- Ga4Mg3Ge2 in P-62m, hexagonal: DFT (r2SCAN) mean Bader atomic volume of magnesium 7.0 Å^3, mean Bader atomic volume of gallium 21.1 Å^3, mean Bader atomic volume of germanium 31.1 Å^3